First-principles data

DD-RSH-CAM run on ordered Ga0.75Al0.25P (P-43m, #215), tin-on-gallium substitution (Sn_Ga), ordered alloy (remark: this charge state isn't settled) finished: distance from the Sn atom to its nearest neighbour, P (charge +1) = 2.48 Å, displacement of the Sn atom from the lattice site (charge +1) = 0.00 Å, distance from the Sn atom to its nearest neighbour, P (charge 0) = 2.48 Å, displacement of the Sn atom from the lattice site (charge 0) = 0.03 Å